Calculated properties

1. NbTiO₄ (Cmmm), (010) facet, 13.6 Å film: DFT (PBEsol) mean density of states in a window of roughly ±0.2 eV centred on EF 0.596 states/eV per atom
2. MnB₂ (P6/mmm), (112̄0) facet, 4.5 Å film: DFT (PBE) (remark: not the ground state) mean density of states in a window of roughly ±0.2 eV centred on EF 0.472 states/eV per atom, spin polarization P close to the Fermi level -17.78 %, maximum spin magnetic moment on a single atom 2.236 μB
3. ZrTa2C3 (P-3m1), (10-10) surface, 11.0 Å film: optB88-vdW mean density of states in a window of roughly ±0.2 eV centred on EF 0.286 states/eV per atom
4. Ni₃Pt₂, thin film exposing the (100) face, about 8 Å thick ({211} on the underlying cubic axes), with Pd for the outermost Pt: DFT-LDA mean density of states in a window of roughly ±0.2 eV centred on EF 1.569 states/eV per atom, spin polarization P close to the Fermi level -69.64 %, maximum spin magnetic moment on a single atom 0.802 μB
5. Au₂Pd (I4/mmm): DFT (PBEsol) mean density of states in a window of roughly ±0.2 eV centred on EF 0.408 states/eV per atom, average Fermi velocity 7.764 10⁵ m/s
6. WCoP (Pnma), (001) facet, 10.1 Å film: r2SCAN+rVV10 mean density of states in a window of roughly ±0.2 eV centred on EF 0.586 states/eV per atom
7. Al₅Ni (P2/m), (001) facet, 6.5 Å film: DFT (PBEsol) (remark: doubtful) mean density of states in a window of roughly ±0.2 eV centred on EF 0.495 states/eV per atom
8. rock-salt TiC (Fm3̄m): r2SCAN meta-GGA mean density of states in a window of roughly ±0.2 eV centred on EF 0.128 states/eV per atom
9. HfTiC2 (R-3m), (10-10) surface, 4.6 Å film: DFT-LDA mean density of states in a window of roughly ±0.2 eV centred on EF 0.787 states/eV per atom
10. Ti₃CN₂ (I4/mmm), (001) facet, 6.4 Å film: DFT-LDA mean density of states in a window of roughly ±0.2 eV centred on EF 0.329 states/eV per atom
11. Fe (Fm3̄m), (001) facet, 10.2 Å film: DFT (PBE) mean density of states in a window of roughly ±0.2 eV centred on EF 1.191 states/eV per atom, spin polarization P close to the Fermi level 6.96 %, maximum spin magnetic moment on a single atom 2.654 μB
12. NbZrSi₂ (R3̄m), (112̄0) facet, 3.7 Å film: DFT (PBE) mean density of states in a window of roughly ±0.2 eV centred on EF 0.566 states/eV per atom